DFT results

Calculations on neutral antisite silicon on the cobalt sublattice in Co4 Ni1 Si5 in P4/m (calculated in a cell of 30 atoms) with HSE06 (remark: doubtful) yield a net spin moment of the cell of 5.336 μB.

With SCAN+rVV10, we obtain for oxygen-site phosphorus (site 1 of 2) in Rh2O3(II)-type Al2O3 (1 in every 24 substituted) a net spin moment of the cell of 1 μB and a largest spin moment on one atom of 0.316 μB.

With SOGGA, we obtain for sulfur-site chlorine in Cs1 Cu1 S1 in Cmcm (1 in every 12 substituted) a net spin moment of the cell of 0.999 μB and a largest spin moment on one atom of 0.155 μB.

Calculations on a neutral missing cobalt atom (next to 3 Al and 9 Co) in Al1 Co5 in P-62m (calculated in a cell of 36 atoms) with r²SCAN (remark: doubtful) yield a net spin moment of the cell of 47.94 μB.

Calculations on gallium-site palladium (site 1 of 2) in Ca1 Ga4 O7 in C2/c (x_Pd = 6.25%) with PBEsol yield a net spin moment of the cell of 1 μB and a largest spin moment on one atom of 0.449 μB.

With LDA, we obtain for fluorine-site sulfur (site 4 of 5) in F11 Na1 V1 Zr2 in C2/m (1 in every 22 substituted) a net spin moment of the cell of 5 μB and a largest spin moment on one atom of 2.239 μB.

With PBEsol, we obtain for tungsten-site rhodium in tetragonal WO3 in P4/nmm (1 in every 8 substituted) (remark: doubtful: the cell isn't fully relaxed) a net spin moment of the cell of 3 μB and a largest spin moment on one atom of 0.779 μB.

With BLYP+U, we obtain for vanadium-site hafnium (site 1 of 2) in Nb2 O11 Sr1 V2 in Cm (1 in every 4 substituted) a net spin moment of the cell of 1.001 μB and a largest spin moment on one atom of 0.604 μB.